Calculated properties

Task: estimate the r2SCAN+rVV10 result for monoclinic C8H14INO2Si in No. 4.
Answer: V_zz at the I nucleus 5.15 ×10²¹ V/m², asymmetry parameter of the electric field gradient at I 0.70, absolute value of the nuclear quadrupole coupling constant of iodine 85.7 MHz and max. NQR freq. (I) 23.8 MHz